Simulation summary

1. HfSiO4 (I41/amd), P on Si's site next to Ti on Hf's site, charge 0, spin 1/2, about C2v symmetry, nucleus: Ti with 8 O at 2.08 to 2.63 Å, part of the defect and with the most spin: DD-PBE0 on HSE06 geometries (remark: transition-metal guests' couplings missed their lab check; the orbital term is left out, and may be large) A_dip(⁴⁷Ti) (A∥ = A_iso + 2A_dip) 19.1 MHz
2. rutile (TiO2), Al substitutional on Ti paired with interstitial H (Al_Ti–H_i), charge -1, spin 1/2, about C1 symmetry, nucleus: Ti with 6 O at 1.97 to 2.04 Å, with the most spin: r2SCAN on HSE06 geometries (remark: hardly checked against measurements for such a metal; the orbital term is left out, and may be large; in a test radical the isotropic part was over 25% off the all-electron value) A_dip(⁴⁷Ti) (A∥ = A_iso + 2A_dip) 8.40 MHz
3. monoclinic ZrO2, C substitutional on O paired with a Ti substitutional on Zr (CO–TiZr), charge -1, spin 1/2, on the O site with 4 Zr at a mean 2.21 Å, about C1 symmetry, nucleus: Ti with 6 O at 1.91 to 2.42 Å and 1 C at 1.99 Å, part of the defect, 1.99 Å from the atom with the most spin: PBEsol on HSE06 geometries (remark: transition-metal guests' couplings missed their lab check; this charge is never the stable one; the orbital term is left out, and may be large) A_dip(⁴⁷Ti) (A∥ = A_iso + 2A_dip) -0.70 MHz
4. 4H-SiC (P63mc), Ti on Si's site next to interstitial H, 4H polytype, charge 0, spin 1/2, on the quasi-cubic site of Si, about Cs symmetry, nucleus: Ti with 1 H at 1.78 Å and 5 C at 1.98 to 2.55 Å, part of the defect and with the most spin: HSE06 (remark: transition-metal guests' couplings missed their lab check; this charge is never the stable one; the orbital term is left out, and may be large) A_dip(⁴⁷Ti) (A∥ = A_iso + 2A_dip) 12.7 MHz
5. cubic GaP, Ti substitutional on Ga (TiGa), charge -1, spin 1, about Td symmetry, nucleus: Ti with 4 P at 2.45 Å, part of the defect and with the most spin: DD-PBE0 on HSE06 geometries (remark: transition-metal guests' couplings missed their lab check; the orbital term is left out, and may be large) A_dip(⁴⁷Ti) (A∥ = A_iso + 2A_dip) 0.00 MHz
6. bixbyite In2O3, Mg substitutional on In paired with a Ti substitutional on In (MgIn–TiIn), charge +1, spin 1/2, on the In site with 6 O at a mean 2.18 Å and the In site with 6 O at a mean 2.19 Å, about C1 symmetry, nucleus: Ti with 6 O at 1.93 to 2.06 Å, part of the defect, 1.93 Å from the atom with the most spin: r2SCAN on HSE06 geometries (remark: transition-metal guests' couplings missed their lab check; a lower, rearranged state exists; the orbital term is left out, and may be large; in a test radical the isotropic part was over 25% off the all-electron value) A_dip(⁴⁷Ti) (A∥ = A_iso + 2A_dip) -0.12 MHz